When interfacial N in the Ir(111)/Si₃N₄(0001) coincidence interface (beta polymorph of Si₃N₄) (most stable site, one solute atom per 1.60 nm², matched at 25:3 surface cells, rotated by 30°, Si3N4 strained by 3.2% and 3.2%) is calculated with DFT-r2SCAN (remark: an idealized interface, with no sites tried inside the Si3N4), the nearest N neighbour distance from the N solute is 1.25 Å and the Bader partial charge of the N impurity atom is -0.30 e.